First-principles data

beta-silicon carbide, point defect Mo(Si), 3C polytype, charge +1, spin 1/2, about D2d symmetry, nucleus: Si with 4 C at 1.88 to 1.89 Å, 4.36 Å from the atom with the most spin, mean of 4 alike | DD-PBE0 on HSE06 geometries (remark: the isotropic part lacks core polarization) | isotropic part of the ²⁹Si hyperfine tensor -1.22 MHz | ²⁹Si anisotropic hyperfine parameter b (with A∥ = a + 2b) -0.21 MHz
silicon, Ga(Si)–Te(Si) pair, charge 0, spin 1/2, about C3v symmetry, nucleus: Si with 4 Si at 2.35 to 2.36 Å, 5.77 Å from the atom with the most spin, mean of 3 alike | hybrid DFT (HSE06) (remark: the cell is far too small for this state; sensitive to the k-mesh; the isotropic part lacks core polarization) | isotropic part of the ²⁹Si hyperfine tensor -22.2 MHz | ²⁹Si anisotropic hyperfine parameter b (with A∥ = a + 2b) -0.20 MHz
Si2N2O [Cmc21], Al on Si's site next to P on Si's site, charge +1, spin 1/2, about C1 symmetry, nucleus: Si with 1 O at 1.62 Å and 3 N at 1.70 to 1.76 Å, 1.76 Å from the atom with the most spin | hybrid DFT (HSE06) (remark: the isotropic part lacks core polarization) | isotropic part of the ²⁹Si hyperfine tensor 25.2 MHz | ²⁹Si anisotropic hyperfine parameter b (with A∥ = a + 2b) 0.19 MHz
low quartz (silica), Al(Si)–K(i) pair, charge +1, spin 1/2, about C1 symmetry, nucleus: Si with 4 O at 1.59 to 1.67 Å, 1.67 Å from the atom with the most spin | hybrid DFT (HSE06) (remark: HSE06, which gave the structure, may spread the hole too far; the isotropic part lacks core polarization) | isotropic part of the ²⁹Si hyperfine tensor 21.3 MHz | ²⁹Si anisotropic hyperfine parameter b (with A∥ = a + 2b) -0.82 MHz